outward oxygen transport at the (0001)-oriented ruthenium surface (least strongly bound atom of the O adlayer (5.2 nm⁻², 3 per cell), from its lowest-energy site within 2.15 Å below the surface to its lowest-energy adsorption site, other adatoms remaining on the surface) was studied in rev-vdW-DF2 + harmonic transition-state theory (remark: not checked against measurements), where its log10 of the rate constant in s⁻¹ (200 °C) equals 5.1, its log10 of the rate constant in s⁻¹ (300 °C) equals 6.5 and its log10 of the rate constant in s⁻¹ (400 °C) equals 7.5. A C atom (in C4H10Al; bonded to 2 H, C and Al; one of 2 alike) of reacted AlEt3 (split into C4H10Al (on O) and C2H5 (on Si)) on amorphous SiO<sub>2</sub> bearing 4.1 OH groups per square nanometer (surface coverage 0.69 nm⁻²) was studied in r²SCAN ΔSCF on r²SCAN+rVV10 geometries (remark: its lab check passed, but had no case like this; one small patch, and a learned potential made the glass; the surface is metastable, as it has a lower form; other products may be lower), where its core-level C 1s binding energy (from the vacuum level of the adsorbate-free surface, calibrated to one measured line) equals 289.26 eV. gaseous SiMe2Et⁺ (singlet, cation of: ethyldimethylsilicon) was studied in ωB97X-D3(BJ), where its Hirshfeld charge on the Si atom equals 0.70 e, its Hirshfeld charge on each methyl ligand equals 0.09 e and its Hirshfeld charge on the ethyl ligand equals 0.12 e. the product complex of the gas-phase reaction Hf(CH3O)(MeCp)2(CH3) + SiH3OH → Hf(OSiH3)(MeCp)2(CH3) + CH3OH (singlet; second reactant: a molecular model of a lone silanol, in its smallest model; surface modeled: silica) was studied in r²SCAN-D4//ωB97X-D3(BJ) (remark: not checked against measurements), where its enthalpy at 298 K relative to the separated reactants equals -52.6 kJ/mol.